When Cd4Te3Se (space group No. 160) is calculated with DFT-r2SCAN, the powder SHG coefficient is 49.2 pm/V, the largest second-harmonic generation d coefficient for all-parallel polarisations is 83.2 pm/V and the nonlinear optical Miller delta δ_M is 0.190 pm/V.
When InAsSe3 (space group No. 36) is calculated with DFT-r2SCAN, the powder SHG coefficient is 64.7 pm/V, the largest second-harmonic generation d coefficient for all-parallel polarisations is 102 pm/V and the nonlinear optical Miller delta δ_M is 0.049 pm/V.
We ran DFT-r2SCAN on Na2Ca3Ta2O9 (space group No. 155) and found that its powder SHG coefficient is 1.48 pm/V, its largest second-harmonic generation d coefficient for all-parallel polarisations is 2.15 pm/V and its nonlinear optical Miller delta δ_M is 0.115 pm/V.
We ran DFT-r2SCAN on Mg2TiO4 (space group P4122) and found that its powder SHG coefficient is 0.00 pm/V and its largest second-harmonic generation d coefficient for all-parallel polarisations is 0.00 pm/V.